DFT results

PBEsol on r²SCAN geometries predicts that a substitutional cadmium impurity at the titanium site in titanium trialuminide in I4/mmm, #139 (chemical potentials bounded by the elemental phases or spontaneous vacancy formation, competing compounds not considered) (remark: not checked against measurements) has a solution energy (Ti-rich, Cd from bulk Cd) of 2.65 eV and a solution energy (Al-rich, Cd from bulk Cd) of 1.03 eV.

rev-vdW-DF2 on r²SCAN+rVV10 geometries predicts that one Kr atom in amorphous Y2Si2O7 network (most favorable site in one cell, center to nearest glass atom 2.58 Å before insertion, shortest contact after insertion 2.79 Å for Kr–O) (remark: not checked against measurements; a learned potential made the glass) has a solution energy (from the free gas, negative if bound) of 0.70 eV.

PBEsol on r²SCAN geometries gives the palladium interstitial in tantalum disilicide in P6_222, #180 (remark: not checked against measurements) a solution energy (against bulk Pd) of 3.03 eV.

optB86b-vdW on r²SCAN geometries gives Os on Ti's site in RuTi in Pm-3m (rich limits set by the pure elements or spontaneous vacancies, ignoring other compounds) (remark: not checked against measurements; may not be converged with the cell's size) a solution energy (Ru-rich, Os from bulk Os) of 1.34 eV and a solution energy (Ti-rich, Os from bulk Os) of 2.87 eV.

optB86b-vdW on r²SCAN geometries predicts that a substitutional niobium impurity at the molybdenum site in molybdenum monophosphide in P-6m2, #187 (remark: not checked against measurements) has a solution energy (against bulk Nb and bulk Mo) of -0.59 eV.

PBEsol on r²SCAN geometries predicts that an extra Ti atom in amorphous HfAl2O5 (charge +1, Fermi level at mid-gap, mean over cells' lowest sites) (remark: not checked against measurements; a learned potential made the glass; charge or spin leaves the guest in some cells; the glass settled further in some cells; this method may prefer other sites) has a solution energy (against bulk Ti) of 0.61 eV and a solution energy (against a free Ti atom) of -5.22 eV.

r²SCAN on r²SCAN+rVV10 geometries gives one triplet O2 molecule in amorphous HfAl2O5 (at one cell's lowest site, centred 2.19 Å from the nearest atom of the undisturbed glass, closest contact O to O 2.51 Å) (remark: not checked against measurements; a learned potential made the glass; the search can miss sites where the gas takes an electron or reacts) a solution energy (from the free gas, negative if bound) of 0.87 eV.

RPBE on r²SCAN geometries predicts that a substitutional rhenium impurity at the zirconium site in zirconium(III) nitride in Fm-3m, #225 (chemical potentials bounded by the elemental phases or spontaneous vacancy formation, competing compounds not considered) (remark: not checked against measurements) has a solution energy (Zr-rich, Re from bulk Re) of 4.35 eV and a solution energy (N-rich, Re from bulk Re) of 2.38 eV.

HSE06 on r²SCAN geometries predicts that an interstitial Mg atom in borosilicate glass with a B:Si ratio of 4:15 (charge state q = 0, lowest-energy site per supercell, averaged over supercells) (remark: not checked against measurements; the glass is a bond-switching model) has a solution energy (against a free Mg atom) of -0.48 eV.

DD-PBE0 on r²SCAN geometries predicts that Ag interstitial in a-GeSe2 (charge q = -1, EF − E_VBM = Eg/2, mean of the per-cell minimum-energy sites) (remark: not checked against measurements; a learned potential made the glass; the guest binds to a flaw of the glass in some cells) has a solution energy (against a free Ag atom) of -2.51 eV.

RPBE on r²SCAN geometries gives a substitutional osmium impurity at the silicon site in titanium carbosilicide in P6_3/mmc, #194 (remark: not checked against measurements) a solution energy (against bulk Os and bulk Si) of 1.23 eV.

optB86b-vdW on r²SCAN geometries gives Cd on C's site in ZrC in Fm-3m (remark: not checked against measurements) a solution energy (against bulk Cd and diamond) of 5.01 eV.

PBEsol on r²SCAN geometries gives Pd on Ni's site in NiSi2 in Fm-3m (remark: not checked against measurements) a solution energy (against bulk Pd and bulk Ni) of 0.72 eV.

optB86b-vdW on r²SCAN geometries predicts that a substitutional palladium impurity at the vanadium site in divanadium nitride in P-31m, #162 (remark: not checked against measurements) has a solution energy (against bulk Pd and bulk V) of 2.92 eV.

PBEsol on r²SCAN geometries predicts that a substitutional indium impurity at the aluminum site in OsAl intermetallic in Pm-3m, #221 (remark: not checked against measurements) has a solution energy (against bulk In and bulk Al) of 2.47 eV.

optB86b-vdW on r²SCAN geometries gives a substitutional platinum impurity at the iridium site in iridium(IV) oxide in P4_2/mnm, #136 (remark: not checked against measurements) a solution energy (against bulk Pt and bulk Ir) of 1.11 eV.

optB86b-vdW on r²SCAN geometries predicts that a substitutional calcium impurity at the titanium site in titanium diboride in P6/mmm, #191 (remark: not checked against measurements; may not be converged with the cell's size) has a solution energy (against bulk Ca and bulk Ti) of 3.81 eV.

PBEsol on rescaled r²SCAN geometries gives Br trapped at a vacancy of Ti in titanium monoaluminide in P4/mmm, #123 (Br coordination: 4 Ti + 8 Al, incl. E_f of the Ti vacancy, μ_Br from Br2(g), μ_Ti from elemental Ti) (remark: not checked against measurements; run without spin, though r2SCAN would give the crystal moments) a solution energy (without zero-point energy) of 1.67 eV and a solution energy (with zero-point energy from r2SCAN) of 1.68 eV.

optB86b-vdW on r²SCAN geometries predicts that a substitutional hafnium impurity at the tantalum site in ditantalum carbide in P-3m1, #164 (chemical potentials bounded by the elemental phases or spontaneous vacancy formation, competing compounds not considered) (remark: not checked against measurements) has a solution energy (Ta-rich, Hf from bulk Hf) of -0.01 eV and a solution energy (C-rich, Hf from bulk Hf) of -1.01 eV.

RPBE on r²SCAN geometries gives a substitutional cobalt impurity at the aluminum site in Ru2Al3 intermetallic in I4/mmm, #139 (most favorable crystallographically distinct site, rich conditions limited only by the pure elements or spontaneous vacancies, no other intermetallics or compounds included) (remark: not checked against measurements) a solution energy (Ru-rich, Co from bulk Co) of 0.68 eV and a solution energy (Al-rich, Co from bulk Co) of 1.80 eV.

optB86b-vdW on r²SCAN geometries gives a substitutional silver impurity at the hafnium site in hafnium diboride in P6/mmm, #191 (chemical potentials bounded by the elemental phases or spontaneous vacancy formation, competing compounds not considered) (remark: not checked against measurements; may not be converged with the cell's size) a solution energy (Hf-rich, Ag from bulk Ag) of 5.88 eV and a solution energy (B-rich, Ag from bulk Ag) of 2.76 eV.

r²SCAN on r²SCAN+rVV10 geometries gives one CO molecule in amorphous TiSi2O6 network (most favorable site in one cell, center to nearest glass atom 2.5 Å before insertion, shortest contact after insertion 2.41 Å for C–Ti) (remark: not checked against measurements; a learned potential made the glass; bonds of the glass change; counted from a lower form of the glass) a solution energy (from the free gas, negative if bound) of -0.18 eV.

r²SCAN+rVV10 on rescaled r²SCAN geometries predicts that C trapped at a vacancy of Mo in trimolybdenum silicide in Pm-3n, #223 (C adjacent to 1 Si and 5 Mo, E_f(vacancy) included, reference states: C(diamond) for the solute, pure Mo for the removed atom) (remark: not checked against measurements) has a solution energy (without zero-point energy) of 3.62 eV.

r2SCAN meta-GGA gives interstitial Be in Ti2AlC in P63/mmc (remark: not checked against measurements) a solution energy (against bulk Be) of 0.32 eV.

RPBE on r²SCAN geometries gives a substitutional magnesium impurity at the zirconium site in zirconium disilicide in Cmcm, #63 (chemical potentials bounded by the elemental phases or spontaneous vacancy formation, competing compounds not considered) (remark: not checked against measurements) a solution energy (Zr-rich, Mg from bulk Mg) of 2.48 eV and a solution energy (Si-rich, Mg from bulk Mg) of 0.82 eV.

DD-PBE0 on r²SCAN geometries gives an interstitial Fe in organosilicate glass (SiCOH) with CH2 making up a quarter of the inter-silicon bridges (charge q = +2, EF − E_VBM = Eg/2, mean of the per-cell minimum-energy sites) (remark: not checked against measurements; the glass is a bond-switching model) a solution energy (against a free Fe atom) of -0.37 eV.

optB86b-vdW on r²SCAN geometries predicts that La on Al's site in NiAl in Pm-3m (rich limits set by the pure elements or spontaneous vacancies, ignoring other compounds) (remark: not checked against measurements) has a solution energy (Ni-rich, La from bulk La) of 2.29 eV and a solution energy (Al-rich, La from bulk La) of 3.35 eV.

PBEsol on r²SCAN geometries gives a substitutional cobalt impurity at the molybdenum site in Mo3Al intermetallic in Pm-3n, #223 (chemical potentials bounded by the elemental phases or spontaneous vacancy formation, competing compounds not considered) (remark: not checked against measurements) a solution energy (Mo-rich, Co from bulk Co) of 1.05 eV and a solution energy (Al-rich, Co from bulk Co) of 0.73 eV.

optB86b-vdW on r²SCAN geometries gives a substitutional osmium impurity at the nitrogen site in niobium(III) nitride in P-6m2, #187 (chemical potentials bounded by the elemental phases or spontaneous vacancy formation, competing compounds not considered) (remark: not checked against measurements; may not be converged with the cell's size) a solution energy (Nb-rich, Os from bulk Os) of 8.23 eV and a solution energy (N-rich, Os from bulk Os) of 10.90 eV.

r2SCAN meta-GGA predicts that Pd interstitial in a-Mo2C (starting positions at the largest voids, after relaxation, mean over sites) (remark: not checked against measurements; a learned potential made the glass) has a solution energy (against bulk Pd) of 1.45 eV.

r2SCAN meta-GGA gives Zr interstitial in a-Ta50N32O18 (starting positions at the largest voids, after relaxation, mean over sites) (remark: not checked against measurements; a learned potential made the glass; an estimate, as the glass settled further at some sites) a solution energy (against bulk Zr) of -1.39 eV.

r²SCAN on r²SCAN+rVV10 geometries gives one triplet O2 molecule in amorphous As2Se3 network (most favorable site in one cell, center to nearest glass atom 2.86 Å before insertion, shortest contact after insertion 3.15 Å for O–Se) (remark: not checked against measurements; a learned potential made the glass; the search can miss sites where the gas takes an electron or reacts) a solution energy (from the free gas, negative if bound) of 0.05 eV.